DFT results

Compound; Method; Remark; Eth (thermochemical, 0 K) [eV]
the gas-phase ion-pair formation e⁻ + AlH(NMe3) → Al(NMe3)⁺ + H⁻ + e⁻; PBE0-D3(BJ)//ωB97X-D3(BJ); not checked against measurements; 7.08